aluminum antimonide, tantalum-for-aluminum substitution (Ta$_\text{Al}$), neutral, 2 unpaired electrons by DFT-PBEsol → diagonal element of the isotropic on-site force-constant matrix of Ta 12.5 eV/Å²